compound, symmetry, theory, total magnetic moment per atom [Bohr magnetons per atom]
MgNiCo5O12, P1, r2SCAN+U+rVV10, 0.00
Zr₃CoIr₂Ga₂Al, No. 38, r2SCAN meta-GGA, 0.08
CuFeIBr₃, No. 1, r2SCAN+U+rVV10, 0.00
Tl₃Cu₂O₄, No. 15, r2SCAN meta-GGA, 0.00
Hf₂Mn₅AlB₂, No. 127, r2SCAN meta-GGA, 0.92
Ba₃AgGa, No. 12, r2SCAN meta-GGA, 0.06
Ba2CrNbO6, P63/mmc, r2SCAN+U, 0.00
CuHg₂TeO₆, No. 12, r2SCAN+U, 0.00
Y8GaSn2, C2/m, r2SCAN meta-GGA, 0.05
NiVTe₅, No. 63, r2SCAN+rVV10, 0.00
K₂PbVCl₆, No. 2, r2SCAN+U+rVV10, 0.00
BaIn₂PaCl₈, No. 47, r2SCAN+rVV10, 0.00